Computed values

MACE-MPA-0 (machine-learned potential) predicts that trigonal MnPt2Ni9 (0001) (P-3m1) (d_slab = 12.4 Å) has a surface formation energy of 1.8 J/m2.
PBEsol predicts that tetragonal PrRu2P2 (100) (I4/mmm) (d_slab = 8.1 Å) has an average nearest-neighbour interatomic distance of 2.415 Å, a film thickness (nucleus to nucleus) of 6.782 Å and a minimum distance between any two atoms of 2.266 Å.
HSE06 predicts that a slab cut parallel to the (10-10) plane of Zr6AlAs2 (approximately 13 Å thick, indexed in the ordered unit cell, with Hf on the outermost Zr sites) has a density of states within about 0.2 eV of the Fermi energy of 0.589 states/eV per atom.
PET-OMat-S (machine-learned potential) gives orthorhombic MnAlSi (010) (Pnma) (d_slab = 4.5 Å) a surface formation energy of 2.2 J/m2.
PBEsol predicts that a slab cut parallel to the (110) plane of PtHg (approx. thickness 8 Å, Ag instead of the outermost Hg) has a work function φ of 5.1 eV.
PBEsol gives monoclinic Sn5Se5S (100) (C2/m) (d_slab = 18.3 Å) a work function φ of 5.0 eV.
HSE06 predicts that the (11-20) surface of CrTiSiN (R3m) (8.7 Å film) has a calculated band gap E_g of 0.0 eV.
HSE06 gives Hf_Ti in rhombohedral Ti2NbTa2C5 (R-3m) (1 in every 8 substituted) a density of states within about 0.4 eV of the Fermi energy of 0.234 states/eV per atom.
HSE06 predicts that Zn_Ru in hcp Ru (1 in every 36 substituted) has an energy of substitution of 0.5 eV.
PBEsol predicts that neutral V_In in tetragonal Mg6LaIn2 (P4/mmm) (36-atom simulation cell) has a density of states within about 0.4 eV of the Fermi energy of 0.473 states/eV per atom.
r2SCAN gives rhombohedral Ca2RuAgO6 (R3) a lattice parameter a of 5.605 Å and a c of 13.82 Å.
PBEsol predicts that orthorhombic YB2C (010) (Pbam) (d_slab = 6.8 Å) has a work function φ of 3.3 eV.
PET-OMAD-S (machine-learned potential) predicts that tetragonal Pt4PdCu4 (100) (I4/mmm) (d_slab = 8.0 Å) has a surface formation energy of 2.3 J/m2.
LAK gives a 2D sheet of triclinic ordered ReS0.5SeTe0.5 (P-1) (number of layers: 1) a conduction band minimum below the vacuum level of 3.8 eV.
r2SCAN gives a neutral I interstitial in RbZnI3 (C2/m) (30-atom cell) a calculated largest energy gap near the Fermi level of 2.288 eV and a calculated energy of the lowest unoccupied state relative to the highest occupied state of 0.841 eV.
HSE06 gives B1 InP (remark: doubtful: the k-mesh, or the interpolation on it, may be too coarse) a density of states within about 0.4 eV of the Fermi energy of 0.450 states/eV per atom.
r2SCAN gives tetragonal Sr3Zr2RuO9 (P4/mmm) a lattice parameter a of 4.083 Å and a c of 12.23 Å.
r²SCAN+D3(BJ) predicts that a 2D sheet of monoclinic ScSbSe2Te (Cm) (number of layers: 1) has a hole effective mass (harmonic mean over directions) of 0.476 m₀.
r2SCAN predicts that monoclinic Ba2H2Br3Cl (Pm) has a volume per atom of 28 A^3/atom.
r2SCAN predicts that rhombohedral Ta5Mo2 (0001) (R-3m) (d_slab = 19.5 Å) has a surface formation energy of 3.5 J/m2.
r2SCAN gives orthorhombic V2MoSi (110) (Ama2) (d_slab = 3.8 Å) a density of states within about 0.2 eV of the Fermi energy of 0.976 states/eV per atom.
HSE06 gives monoclinic ordered Sn0.5Ge0.5Se0.25Te0.75 (Cm) a calculated band gap E_g of 0.5 eV.
LDA gives TiCu2 (P6/mmm) a density of states within about 0.2 eV of the Fermi energy of 0.735 states/eV per atom and a Fermi-surface average of v_F of 3.990 10⁵ m/s.
r2SCAN predicts that monoclinic ordered InAs0.4Sb0.6 (Cm) has a ΔE_f of -0.3 eV per atom.